Simulation summary

α-aluminium oxide (R-3c), H_{O}, defects of charge +1 at 1×10²⁰ cm⁻³, no scattering by free electrons or holes, mean over crystal directions by PBEsol (partly with r2SCAN force constants) + T-matrix and Boltzmann transport (remark: the same calculation in r2SCAN missed its lab check on dopants that give free carriers) -> lattice thermal conductivity κL at 300 K in the mass-only approximation for defect scattering 36.1 W/m-K
low-density a-InGaZnO4 (ρ = 4.75 g/cm³), In atom (with a share of the trapped electrons; neighbours O at 2.13, 2.15, 2.25 and 2.33 Å; nearest metal In at 2.96 Å; 1.65 Å from the defect) at an O vacancy (charge 0; the missing O was bonded to 3 In; nearest metals In at 1.7 Å, In at 1.9 Å, In at 2.0 Å, Zn at 3.1 Å and Zn at 3.4 Å) by r²SCAN (remark: not checked against measurements; a learned potential made the glass; with the core hole its sign may differ) -> initial-state In 1s core-level binding energy shift relative to the In average in the defect-free film 0.06 eV, ΔEB(In 1s, initial state) with respect to the same site in the defect-free cell 0.46 eV
B-substituted wurtzite Al0.67Sc0.33N (8.33% cation-site substitution), (0001) film, 0% biaxial strain, Al28Sc16B4N48 SQS cell, homogeneous polarization switching via the h-BN-like structure by r²SCAN -> spontaneous polarisation along c, taken as half the switched charge 99.1 μC/cm²
gas-phase dissociative ionization e⁻ + AlH2(SMe) → AlH2⁺ + SMe + 2 e⁻ by PBE0-D3(BJ)//ωB97X-D3(BJ) (remark: not checked against measurements) -> thermochemical onset at 0 K 10.97 eV
amorphous SiO2 film surface with an areal OH density of 4.1/nm², reaction BuSH → SBu* + H* (by S-H scission, opening one of the surface's Si-O bonds; BuSH = butanethiol), surface cell area 1.45 nm², p = 10 Pa by transition-state theory on optB88-vdW//r2SCAN+rVV10 (remark: r2SCAN+rVV10 missed its lab check on sticking probabilities; a lower path may exist; one patch of a glass that a learned potential made; the slab has a lower form; with estimated vibrations) -> log10 of the first-order rate constant for reaction of the adsorbed species, in s⁻¹, at 250 °C -2.7
Si(110), with one H on each top Si atom, etch step (*Si)(*SiH)2SiF + F2(g) → (*SiH)2SiF2 + *SiF (F2 breaking the Si-Si back bond), 1.25 nm² cell by HSE06-D3(BJ)//r2SCAN+rVV10 (remark: its k-points omit Γ, so the gap may be too wide) -> computed electronic gap of the starting thin slab model, counting surface states 2.51 eV, position of the slab's highest filled level prior to reaction, with the vacuum level set to zero -5.70 eV, E_LUMO (slab, before reaction, vs. vacuum) -3.18 eV, computed thin-slab E_gap incl. surface states after reaction and desorption of any volatile product 2.52 eV, slab HOMO energy vs. vacuum after reaction, with any gas-phase product removed -6.02 eV, E_LUMO of the reacted slab (E_vac = 0, any gas product removed) -3.50 eV
hexagonal gallium mononitride (P6_3mc), WZ, (0001)[1-100] shear loading, other σij = 0 by r²SCAN -> relative volume change at 21% shear strain -1.0 %, relative volume change at 24.5% shear strain -1.4 %, relative volume change at 28% shear strain -1.9 %, relative volume change at 31.5% shear strain -2.5 %, relative volume change at 33.3% shear strain -2.7 %, relative volume change at 35% shear strain -3.0 %
HfF4(100), reaction Hf(CF3COO)2* + F* + CF3COOH(g) → Hf(CF3COO)3* + HF(g) at a top Hf atom (originally bonded to 6 F), 1.52 nm² cell by rev-vdW-DF2//r2SCAN+rVV10 (remark: not checked against measurements) -> reaction energy of the ligand uptake step -0.30 eV
c-boron nitride, As_{i}, charge state +3, free-carrier scattering neglected, defect concentration 1 × 10²⁰ cm⁻³ by HSE06 (partly with r2SCAN force constants) + T-matrix and Boltzmann transport (remark: the same calculation in r2SCAN missed its lab check on dopants that give free carriers; the defect's scattering is probably a little low) -> κ_lat at 300 K with defect-induced IFC changes alone (defect mass set to zero) 326 W/m-K
cubic molybdenum (Im-3m), Cl adatom on the (110) surface, step-site Cl bonded to 2 edge Mo, non-reconstructed (5 4 -1) slab, steps ∥ [1-11], 11.5 Å terraces, 8.1 Å of step per adsorbate by PBEsol (remark: converged only to about 0.04 eV) -> work-function shift Δφ with respect to the clean surface 0.16 eV
wurtzite ZnO (P63mc), Al on Zn's site next to a vacancy of Zn, charge 0, spin 1/2, about C1 symmetry, nucleus: O with 3 Zn at 2.00 to 2.01 Å, with the most spin by HSE06 -> spin-up minus spin-down p occupation in the atom's PAW sphere 0.688 electrons
clean Si(001)-2×1, strained by +3.0% in its plane, reaction Te (adatom) + Si (top layer) → Te (top layer) + Si (adatom) (an adatom's exchange into the top layer), 2.51 nm² cell by rev-vdW-DF2//r2SCAN+rVV10 (remark: not checked against measurements; a bare dimer is flat rather than buckled in some state; its electronic state is in doubt; on this stretched face a flat dimer may be lower) -> barrier height with respect to the start of the path 1.19 eV, reverse activation energy 1.36 eV, energetic span of the reaction path (largest rise from any state to a later one) 1.85 eV
CH3NHCCH2 adsorbed on Co/Si-terminated CoSi(100) by rev-vdW-DF2 -> total net Bader charge summed over the adsorbate atoms -0.61 e, adsorbate-induced work function change, one adsorbate per 1.17 nm² -0.44 eV, ω_max of the adsorbate (harmonic) 3351 cm⁻¹
Ru(0001) with one hcp-bound O atom per four top-layer Ru atoms (2×2 periodicity), C atom (bonded to H and 2 C; one of 5 alike) of intact adsorbed aniline, θ = 0.99 nm⁻² by RPBE ΔSCF on r2SCAN+rVV10 geometries (remark: its lab check passed, but had no case like this) -> C 1s XPS peak position on a Fermi-referenced binding-energy scale calibrated with one measured line 284.31 eV
cubic IrAl (110) surface (Pm-3m), 16.9 Å slab model cleaved across an interlayer gap of 2.12 Å, relaxed with (1×1) periodicity, each face ending in Ir and Al, Al atom nearest the vacuum by r²SCAN -> z − z_bulk (z along the outward surface normal) 0.12 Å, lateral displacement relative to the bulk-terminated position 0.00 Å, Bader effective charge Q 1.88 e, shortest aluminum-iridium distance 2.6 Å
aminated m-HfO2(001) (3.8 bridging NH2, 3.8 bridging OH per nm²) with adsorbed H2O, coverage 0.95 per nm², reacted: split into OH (on Hf) and H (on N), 1 O-H bond opened by ωB97M-V//r2SCAN+rVV10 (remark: not checked against measurements; the surface is metastable, as it has a lower form; other products may be lower) -> reactive adsorption energy from the gas (negative if exothermic) -1.60 eV
the Σ49 (853)[-111] symmetric tilt grain boundary in fcc Cu by RPBE (remark: not checked against measurements) -> ideal work of separation 1.90 J/m²
hexagonal dipalladium silicide (10-11) surface (P-62m), outer planes as cut: Pd/Pd/Si/PdSi at depths of 0.0/0.5/0.7/1.2 Å by r2SCAN+rVV10//rev-vdW-DF2 (remark: not checked against measurements) -> electron work function 4.7 eV [experiment: Pd2Si (P-62m): work function = 5.1 eV]
freestanding (011)-oriented Hf0.5Zr0.5O2 thin film 8 cation layers thick, cut from the ferroelectric orthorhombic Pca2_1 phase, 3 HF adsorbed for every 37 Å² of each face, alternately stacked Hf and Zr planes, polar direction parallel to c by r2SCAN on r2SCAN+rVV10 geometries (remark: not checked against measurements) -> energy of the uncleaved crystal above the bulk monoclinic phase (space group P21/c) 54.6 meV per cation
hexagonal zirconium boride (P6/mmm), AlB2 prototype, fully relaxed shear in the (11-20)[0001] slip system by r²SCAN -> Cauchy shear stress at 1.4% shear strain 3.60 GPa, Cauchy shear stress at 3.5% shear strain 8.95 GPa, Cauchy shear stress at 7% shear strain 17.6 GPa, Cauchy shear stress at 10.5% shear strain 25.7 GPa, Cauchy shear stress at 14% shear strain 32.9 GPa, Cauchy shear stress at 17.5% shear strain 39.1 GPa
BCl3 adsorbed on β-Si3N4(0001) with 6.0 F and 6.0 NH per nm², coverage 0.67 per nm², intact by RPBE-D3//r2SCAN+rVV10 (remark: not checked against measurements) -> electronic adsorption energy ΔE_ads, exothermic negative -0.32 eV
a-In–Ga–Zn–O with cation ratio In:Ga:Zn = 1:1:2, Zn atom (bonded to 4 O; 3.92 Å from the defect) at an O vacancy (charge 0; the missing O was bonded to 1 In, 1 Ga and 2 Zn; nearest metals Zn at 1.6 Å, In at 1.9 Å, Zn at 2.3 Å, Ga at 2.5 Å and Zn at 3.2 Å) by r²SCAN (remark: such values missed their lab check; a learned potential made the glass; it may ionize in a larger cell; includes a lasting rearrangement of the glass) -> nuclear quadrupole coupling constant C_Q of ⁶⁷Zn -14.0 MHz, asymmetry parameter of the nuclear quadrupole interaction 0.52
substitutional Ni at the Al site 2.1 Å below the Al/Co-terminated CoAl(110) surface by RPBE on rescaled rev-vdW-DF2 geometries (remark: the same calculation in rev-vdW-DF2 missed its lab check on pure metals; magnetic, but relaxed without spin) -> substitution energy relative to bulk Al and ferromagnetic bulk Ni 1.63 eV, energy of the impurity at this site relative to the same kind of site 4.1 Å deep (negative means more stable here) -0.09 eV
amorphous In-Zn mixed oxide with a molar In-to-Zn ratio of 1:2, O atom (bonded to 2 In and 2 Zn; 2.68 Å from the defect) at interstitial H (charge -1; as H on metal; nearest metals Zn at 1.6 Å, Zn at 1.8 Å, Zn at 2.3 Å, Zn at 3.1 Å and In at 3.3 Å) by HSE06 on r2SCAN geometries (remark: such values missed their lab check; a learned potential made the glass; usually not the lowest form at this charge; includes a lasting rearrangement of the glass) -> ¹⁷O quadrupolar coupling constant C_Q 3.20 MHz